According to GGA-PBEsol, Co3Ni(111) (Pm-3m) (4.0-Å-thick slab) has a mean NN distance of 2.359 angstrom, a vertical distance between the film's topmost and bottommost nuclei of 1.951 angstrom and a minimum interatomic distance of 2.350 angstrom. According to HSE, In4AlP5(100) (I-4m2) (6.1-Å-thick slab) has a mean NN distance of 2.479 angstrom, a vertical distance between the film's topmost and bottommost nuclei of 4.595 angstrom and a minimum interatomic distance of 2.355 angstrom. According to r²SCAN, Zr2AlN(11-20) (R-3m) (8.0-Å-thick slab) has a mean NN distance of 2.361 angstrom, a vertical distance between the film's topmost and bottommost nuclei of 6.405 angstrom and a minimum interatomic distance of 2.118 angstrom. At the r²SCAN level, ScVO3(11-20) (R-3) (7.7-Å-thick slab) shows a mean NN distance of 1.953 angstrom, a vertical distance between the film's topmost and bottommost nuclei of 7.009 angstrom and a minimum interatomic distance of 1.720 angstrom. According to r²SCAN, a (100)-oriented surface of NbAs2 (niobium diarsenide) (C2/m) (4.1-Å-thick slab) has a mean NN distance of 2.554 angstrom, a vertical distance between the film's topmost and bottommost nuclei of 3.277 angstrom and a minimum interatomic distance of 2.526 angstrom. According to r²SCAN, SrPd4Si2(001) (P42/mnm) (3.8-Å-thick slab) has a mean NN distance of 2.428 angstrom, a vertical distance between the film's topmost and bottommost nuclei of 2.743 angstrom and a minimum interatomic distance of 2.301 angstrom. At the r²SCAN level, MgWRh2(110) (P4/mmm) (8.1-Å-thick slab) shows a mean NN distance of 2.610 angstrom, a vertical distance between the film's topmost and bottommost nuclei of 6.721 angstrom and a minimum interatomic distance of 2.515 angstrom. At the GGA-PBEsol level, Co4ZnGa3(110) (P4/mmm) (6.0-Å-thick slab) shows a mean NN distance of 2.410 angstrom, a vertical distance between the film's topmost and bottommost nuclei of 4.358 angstrom and a minimum interatomic distance of 2.348 angstrom. At the r²SCAN level, ZrAuGa(11-20) (P63mc) (6.5-Å-thick slab) shows a mean NN distance of 2.717 angstrom, a vertical distance between the film's topmost and bottommost nuclei of 4.970 angstrom and a minimum interatomic distance of 2.617 angstrom. At the GGA-PBEsol level, a (10-10) film of Fe3Sn (about 9 Å thick, with Pb for the outermost Sn) shows a mean NN distance of 2.444 angstrom, a vertical distance between the top and bottom atoms of 8.307 angstrom and a distance from a substituted site to the nearest host atom in the film of 2.740 angstrom. According to GGA-PBEsol, RuSn4(110) (Ccce) (5.5-Å-thick slab) has a mean NN distance of 2.646 angstrom, a vertical distance between the film's topmost and bottommost nuclei of 3.753 angstrom and a minimum interatomic distance of 2.585 angstrom. According to r²SCAN, the (001) surface of Hf2CoNi6 (C2/m) (11.9 Å film) has a mean NN distance of 2.444 angstrom, a vertical distance between the film's topmost and bottommost nuclei of 10.05 angstrom and a minimum interatomic distance of 2.322 angstrom. At the GGA-PBEsol level, a (101) film of Sc3PdGa2 (about 9 Å thick ({310} on the underlying cubic axes), with In for the outermost Ga) shows a mean NN distance of 2.796 angstrom, a vertical distance between the top and bottom atoms of 8.847 angstrom and a distance from a substituted site to the nearest host atom in the film of 3.011 angstrom. At the r²SCAN level, BaCa2Mg2In2(11-20) (R-3m) (10.2-Å-thick slab) shows a mean NN distance of 3.112 angstrom, a vertical distance between the film's topmost and bottommost nuclei of 8.127 angstrom and a minimum interatomic distance of 2.857 angstrom. At the r²SCAN level, SrCu3Ge2(110) (C2/m) (11.6-Å-thick slab) shows a mean NN distance of 2.523 angstrom, a vertical distance between the film's topmost and bottommost nuclei of 10.87 angstrom and a minimum interatomic distance of 2.318 angstrom. At the r²SCAN level, WCr4(110) (I4/m) (13.7-Å-thick slab) shows a mean NN distance of 2.407 angstrom and a vertical distance between the film's topmost and bottommost nuclei of 12.59 angstrom. At the GGA-PBEsol level, La6Co2N(010) (C2/m) (5.7-Å-thick slab) shows a mean NN distance of 2.343 angstrom, a vertical distance between the film's topmost and bottommost nuclei of 4.429 angstrom and a minimum interatomic distance of 2.181 angstrom. At the HSE level, the (001) surface of Sc2MoO6 (P42/mnm) (4.6 Å film) shows a mean NN distance of 1.913 angstrom, a vertical distance between the film's topmost and bottommost nuclei of 2.810 angstrom and a minimum interatomic distance of 1.883 angstrom. According to r²SCAN, Nb2CN(100) (Imm2) (8.9-Å-thick slab) has a mean NN distance of 2.145 angstrom, a vertical distance between the film's topmost and bottommost nuclei of 7.293 angstrom and a minimum interatomic distance of 2.008 angstrom. At the r²SCAN level, BaSr4Ca(110) (P4/mmm) (6.7-Å-thick slab) (remark: doubtful: the cells may differ in a second way, such as a distortion that only some of them made, so their differences needn't come from the stated change) shows a mean NN distance of 4.039 angstrom, a vertical distance between the film's topmost and bottommost nuclei of 4.430 angstrom and a minimum interatomic distance of 3.941 angstrom. At the GGA-PBEsol level, a (111)-oriented slab of Pd2Ni6N (around 8 Å in thickness, indices relative to the ordered structure's axes, outermost Ni exchanged for Co) shows a mean NN distance of 2.029 angstrom, a vertical distance between the top and bottom atoms of 6.699 angstrom and a distance from a substituted site to the nearest host atom in the film of 1.866 angstrom. At the HSE level, MgCdTe2(11-20) (R3m) (6.9-Å-thick slab) shows a mean NN distance of 2.762 angstrom, a vertical distance between the film's topmost and bottommost nuclei of 5.005 angstrom and a minimum interatomic distance of 2.724 angstrom. At the r²SCAN level, the (110) surface of CaSc4Ga5 (P4/mmm) (9.5 Å film) shows a mean NN distance of 2.885 angstrom, a vertical distance between the film's topmost and bottommost nuclei of 8.029 angstrom and a minimum interatomic distance of 2.812 angstrom. At the r²SCAN level, V3W2Mo3(100) (Immm) (6.1-Å-thick slab) shows a mean NN distance of 2.471 angstrom, a vertical distance between the film's topmost and bottommost nuclei of 5.069 angstrom and a minimum interatomic distance of 2.365 angstrom.